Simulation summary

## the reaction RuCp2* → Ru(Cp)* + (Cp)* on Ru(0001) precovered with 7.5 CO per nm², 1.59 nm² cell
rev-vdW-DF2 results
remark: this method missed its lab check on clean surfaces' barriers; DFT didn't follow the whole path
barrier height from the adsorbed reactant to the transition state: 1.19 eV

## SiH$_3$Cl* → SiH$_2$Cl* + H* on the Ni-terminated δ-Ni$_2$Si(100) surface (b < a < c setting) with 5.7 Cl/nm² preadsorbed, slab cell with a surface area of 1.05 nm²
rev-vdW-DF2 results
remark: this method missed its lab check on clean surfaces' barriers; the layer rearranges into a higher form than its reference, and a lower one may exist; the barrier may be too high, as the path starts above the reactants' lowest state
barrier height from the adsorbed reactant to the transition state: 0.37 eV

## the reaction SiCl4* → SiCl3* + Cl* on Si-terminated IrSi(011) (axes b < a < c) precovered with 3.8 PF3 per nm², 1.57 nm² cell
optB88-vdW//rev-vdW-DF2 results
remark: the same calculation in rev-vdW-DF2 missed its lab check on clean surfaces' barriers
barrier height from the adsorbed reactant to the transition state: 1.47 eV
energy of the activated complex relative to the reactant in the gas phase: 0.87 eV
difference in gas-referenced transition-state energy between the covered and clean surfaces (covered − clean): 0.54 eV

## surface reaction SiH$_3$Cl* → SiH$_2$Cl* + H* over CoSi(100) (Co/Si termination) at an acac coverage of 2.6 per nm², 1.56 nm² cell, acac: acetylacetonate
optB88-vdW//rev-vdW-DF2 results
remark: the same calculation in rev-vdW-DF2 missed its lab check on clean surfaces' barriers; the barrier may be too high, as the path starts above the reactants' lowest state
barrier height from the adsorbed reactant to the transition state: 0.47 eV
activation energy of the reverse reaction from the separately adsorbed products: 0.79 eV
energy of the activated complex relative to the reactant in the gas phase: -0.10 eV

## the reaction Hf(N(CH3)2)3(NH3)* → Hf(N(CH3)2)3(NH2)* + H* on Hf/N-terminated HfN(100)
optB88-vdW//rev-vdW-DF2 results
remark: the same calculation in rev-vdW-DF2 missed its lab check; the barrier may be too low, as DFT didn't follow the whole path
barrier height from the adsorbed reactant to the transition state: 0.28 eV

## CoH(PF$_3$)$_3$(a) → CoH(PF$_3$)$_2$(a) + PF$_3$(a), CoSi$_2$(110), Co/Si termination
rev-vdW-DF2 results
remark: this method missed its lab check
barrier height from the adsorbed reactant to the transition state: 0.81 eV

## decomposition of MoI* to Mo* and I* on the (110) surface of Mo$_3$Si, Si-terminated and precovered with 11.8 Si per nm², slab cell with a surface area of 1.35 nm²
rev-vdW-DF2 results
remark: this method missed its lab check on clean surfaces' barriers; the surface itself rearranges; the barrier may be too high, as the path starts above the reactants' lowest state
barrier height from the adsorbed reactant to the transition state: 0.63 eV
activation energy of the reverse reaction from the separately adsorbed products: 0.31 eV

## reaction Mo(CH2CHCH2)Cp(CO)2* → Mo(CH2CHCH2)(CO)2* + (Cp)* on Mo(321) precovered with 6.6 CO per nm², slab cell with a surface area of 1.67 nm²
r2SCAN+rVV10//rev-vdW-DF2 results
remark: the same calculation in rev-vdW-DF2 missed its lab check on clean surfaces' barriers; an adsorbate's ring lies on the surface, and has nearly left its metal; the barrier may be far too high, as the path may not begin at the reactant's lowest pose; the path may rise further; only an estimate, as no saddle converged
barrier height from the adsorbed reactant to the transition state: 2.83 eV

## the reaction Cu(Me-amd)* → Cu(CH3NC(CH3)NCH2)* + H* on Al-terminated θ-CuAl2(001) precovered with 2.2 Me-amd per nm², 1.83 nm² cell, Me-amd: N,N'-dimethylacetamidinate
rev-vdW-DF2 results
remark: this method missed its lab check on clean surfaces' barriers; the surface itself rearranges; it may split as it lands; the layer has a lower arrangement that the search missed; the layer rearranges into a higher form than its reference, and a lower one may exist
barrier height from the adsorbed reactant to the transition state: 1.95 eV

## surface decomposition of Al(CH$_3$)$_2$Cl$_2$* to Al(CH$_3$)$_2$Cl* + Cl* on the Al termination of Ni$_2$Al$_3$(10$\bar{1}$1)
r2SCAN+rVV10//rev-vdW-DF2 results
remark: the same calculation in rev-vdW-DF2 missed its lab check
barrier height from the adsorbed reactant to the transition state: 0.11 eV

## reaction Ti(N(CH3)2)2Cl2* → Ti(CH3NCH2)(N(CH3)2)Cl2* + H* on Si-terminated C54-TiSi2(111) precovered with 8.8 Si per nm², slab cell with a surface area of 1.36 nm²
rev-vdW-DF2 results
remark: this method missed its lab check on clean surfaces' barriers
barrier height from the adsorbed reactant to the transition state: 0.97 eV
energy of the activated complex relative to the reactant in the gas phase: 0.10 eV

## dissociation of adsorbed RuCl2(CO)3 into adsorbed RuCl(CO)3 and Cl on the Al/Ru-terminated RuAl(110) surface
optB88-vdW//rev-vdW-DF2 results
remark: the same calculation in rev-vdW-DF2 missed its lab check; the barrier may be too low, as DFT didn't follow the whole path; it probably has a faster way to split
barrier height from the adsorbed reactant to the transition state: 0.14 eV
energy of the activated complex relative to the reactant in the gas phase: -4.52 eV